First-principles data

formula; space group; case; method; remark; result; experiment
K2PbSnAs2; P3m1; neutral arsenic on the tin site, 24-atom host supercell; MS-B86bl; doubtful: the moment doesn't fit the electron count, so bands are partly filled on this k-mesh; "net μ_spin per cell 0.556 μB; maximum site-projected spin moment 0.085 μB"; -
BiSb5SeTe8; Cm; freestanding sheet, 1 ML; HSEsol; -; calculated band gap 1.02 eV; -
Na2SeS; P63mc; -; DFT (LDA); doubtful; directionally averaged hole effective mass (harmonic mean) 0.542 m_0; -
Cu2CrS4; -; freestanding sheet; DFT-r2SCAN; -; electron affinity (EA) 5.14 eV; -
Ru2GeSi; P21; -; DFT-r2SCAN; -; V/N 13.7 Å³/atom; -
GeBi2Te4; C2/m; -; r2SCAN+rVV10; -; "unit-cell edge length a 7.515 angstrom; unit-cell edge length b 4.337 angstrom; c 14.24 angstrom; ρ 7.276 g/cm³; mean nearest-neighbour (NN) spacing 3.029 angstrom; avg. distance from Bi to its 6 NNs 3.159 angstrom"; GeBi2Te4 (hexagonal, R-3m): density = 7.54 g/cm³
CsMgBr3; P63/mmc; (10-10) facet, slab thickness = 6.5 Å; DFT-r2SCAN; -; surface energy 0.11 J m-2; -
ZrTiCu; P4/nmm; (100) facet, slab thickness = 7.6 Å; HISS; -; calculated band gap 0.00 eV; -
CsK2Br3; P-3m1; selenium-for-bromine substitution (next to 6 K), substituted fraction x = 1/12; DFT-PBEsol; -; "net μ_spin per cell 1 μB; maximum site-projected spin moment 0.792 μB"; -
PdAg4Zn5; P4/mmm; (101) facet, slab thickness = 9.1 Å; DFT (LDA); -; average DOS within approximately ±0.2 eV of the Fermi level 0.323 states/eV per atom; -
Ga3Al2N3P2; R3m; -; EV93; -; average DOS within approximately ±0.2 eV of the Fermi level 0.060 states/eV per atom; -
Fe13Ge3; Pm-3m; -; DFT-r2SCAN; -; "unit-cell edge length a 5.769 angstrom; ρ 8.165 g/cm³; mean nearest-neighbour (NN) spacing 2.475 angstrom; avg. distance from Ge to its 8 NNs 2.513 angstrom"; a = 5.763 Å